formula; space group; method; result
calcium lanthanum copper silicide CaLaCuSi3; Fmmm; r²SCAN; "average Ca Bader charge 1.40 e; average La Bader charge 1.47 e; average Cu Bader charge -0.61 e; average Si Bader charge -0.75 e"
In-Sn compound In5Sn; R32; r²SCAN; "average In Bader charge 0.03 e; average Sn Bader charge -0.17 e"